| compound | symmetry | system | functional | remark | result |
|---|---|---|---|---|---|
| CrSnInF₆ | P3, trigonal | ultrathin sheet, 1L | HSE06 | doubtful | ionization energy 8.7 eV |
| WO₃ | Pm3̄m, cubic | Mn substituting for W (Mn_W), sublattice concentration 1/8 | SCAN+rVV10 | doubtful: the cell isn't fully relaxed | ΔE_sub 5.4 eV |
| Co₃Fe₂Ge (101̄0) | P3̄m1, trigonal | thickness t = 3.4 Å | PBEsol | doubtful | electronic DOS in a window of about ±0.2 eV centered on the Fermi energy 0.933 states/eV per atom; spin polarisation of the electronic states near the Fermi level -56.68 % |
| YLaSbO₂ | I4mm, tetragonal | neutral La on the Y site (La_Y), supercell size: 25 atoms, reference: pure elements | rev-vdW-DF2 | doubtful: it includes the strain energy of another functional's geometry | formation energy 0.2 eV |
| Ba8AgAs5 | I-4 | neutral Ag-on-As antisite (site 1 of 2), 28-atom cell | r2SCAN50 | doubtful | calculated widest gap in the density of states around E_F 1.676 eV; calculated HOMO-LUMO gap 1.676 eV; net spin magnetization integrated over the cell 2 μ_B |
| Zn₄BeS₅ | R3m, rhombohedral | - | r2SCAN | - | harmonic mean of the directional hole effective masses 0.457 m_e |
| Al₁₆Ir₇Ti₆ | Fm3̄m, cubic | Ta substituting for Ti (Ta_Ti), sublattice concentration 1/6 | PBEsol | - | ΔE_sub 0.3 eV |
| NbAlC₂ (112̄0) | R3̄m, rhombohedral | thickness t = 6.2 Å | PBEsol | - | E_vac − E_F 4.4 eV |
| fluorite-type Sn₂Pt | - | vanadium substituting for Sn, sublattice concentration 1/16 | r2SCAN | - | electronic DOS in a window of about ±0.4 eV centered on the Fermi energy 0.368 states/eV per atom; spin polarisation of the electronic states near the Fermi level 19.49 %; net spin magnetization integrated over the cell 2.463 μ_B; maximum spin magnetic moment on a single atom 2.370 μ_B |
| AcHBrI | R3m, rhombohedral | Cl substituting for Br (Cl_Br), sublattice concentration 1/7 | PET-OMat-S+D3(BJ) (machine-learned potential) | - | ΔE_sub -0.5 eV |
| Cr₃KCs₂Te₆ | C2/m, monoclinic | - | PBEsol | - | mean atomic volume 30 Å³ per atom |
| Nb₂ZrHfN₄ (112̄0) | P3m1, trigonal | thickness t = 6.1 Å | r2SCAN | - | surface energy γ 2.5 J m⁻² |
| UAu2Al2 | Cmme | - | r2SCAN | not the ground state | net magnetization 0.6 μB/atom |
| RuLa₃ | Pnma, orthorhombic | Zr substituting for La (Zr_La) (site 1 of 2), 4.17% Zr doping | HSE06 | - | electronic DOS in a window of about ±0.4 eV centered on the Fermi energy 0.892 states/eV per atom |
| SnLiAs | R3̄m, rhombohedral | neutral Sn on the Li site (Sn_Li), 24-site supercell | TPSS | - | calculated HOMO-LUMO gap 0.000 eV |
| Al₃In₂P₂As₃ (100) | Imm2, orthorhombic | thickness t = 6.1 Å | PBEsol | - | surface energy γ 0.8 J m⁻² |
| Ga₂CoFe | P4/mmm, tetragonal | neutral Fe vacancy defect (Vac_Fe), 32-site supercell | r2SCAN | doubtful | electronic DOS in a window of about ±0.4 eV centered on the Fermi energy 0.536 states/eV per atom; spin polarisation of the electronic states near the Fermi level -23.92 %; net spin magnetization integrated over the cell 6.849 μ_B; maximum spin magnetic moment on a single atom 2.342 μ_B |
| AuAg4 | R-3m | - | EAM (force field) | - | Hill-averaged shear modulus G_H 31.48 GPa; VRH Young's modulus 86.20 GPa; elastic stiffness c11 168.2 GPa; elastic stiffness c12 91.27 GPa; elastic stiffness c13 75.54 GPa; elastic stiffness c33 167.8 GPa |
| ordered Cd₀.₂₅Zn₀.₇₅Te | P1, triclinic | Ga substituting for Cd (Ga_Cd), sublattice concentration 1/4 | LDA | - | calculated widest gap in the density of states around E_F 0.710 eV; calculated HOMO-LUMO gap 0.000 eV |
| ZnCa₃ (010) | Pnma, orthorhombic | thickness t = 14.9 Å | r2SCAN+rVV10 | - | electronic DOS in a window of about ±0.2 eV centered on the Fermi energy 1.020 states/eV per atom |
| Pt₂Ta₃ZrGe₄ | Cm, monoclinic | - | HSE06 | - | ΔE_f -0.5 eV per atom |
| HgTlCl₃ (010) | Pnma, orthorhombic | thickness t = 8.6 Å | HISS | - | conduction band minimum below the vacuum level 3.2 eV |
| MgCd3Te4 | Pmm2 | Mn substituting for Cd (site 1 of 2), 1 in 12 | PBEsol | - | ΔE_sub 0.9 eV |
| Mn3FeSn2F12 | C2 | - | PBEsol | doubtful: the cell and its end members may not have kept one structure | energy relative to the composition-weighted average of Mn₂SnF₆ and Fe₂SnF₆ in their P3̄1m forms 14.44 meV/atom |
| L12 ZnCu₃ | - | - | MACE-MPA-0 (machine-learned potential) | - | mean atomic volume 12 Å³ per atom |
| Mn5Ir | P-62m | (10-10) surface, 11.3 Å film | LDA | - | E_vac − E_F 4.2 eV |
| Mg2ScPd | Cmcm | Zn substituting for Mg, 1 in 12 | r2SCAN | - | a-axis lattice constant 3.915 Å; cell parameter along the b axis 9.776 Å; c-axis length 8.279 Å; average distance from the dopant site to its 12 nearest neighbors 3.003 Å; relative change in volume per atom -1.678 % |
| ordered InSe₀.₇₅S₀.₂₅ | - | As substituting for Se (As_Se) (site 3 of 3) in a sheet, sublattice concentration 1/12 | HISS | - | calculated widest gap in the density of states around E_F 1.224 eV; calculated HOMO-LUMO gap 1.180 eV; net spin magnetization integrated over the cell 1 μ_B; maximum spin magnetic moment on a single atom 0.410 μ_B |
| SnIrRuTi | I4̄m2, tetragonal | Al substituting for Sn (Al_Sn), sublattice concentration 1/8 | PBEsol | - | ΔE_sub -1.2 eV |
| Ti2VGe2 | P4/mbm | (100) surface, 6.5 Å film | BEEF-vdW | - | net magnetization 0.5 μB/atom |
| Ir₃ZrY₂ (101̄0) | P6₃/mmc, hexagonal | thickness t = 14.6 Å | r2SCAN | - | average nearest-neighbor distance ⟨d_NN⟩ 2.761 Å; film thickness t from the outermost nuclear positions 13.24 Å; minimum nearest-neighbour distance 2.548 Å |
| SrPo (001) | Fm3̄m, cubic | thickness t = 10.1 Å | revTPSS | - | ionization energy 4.4 eV |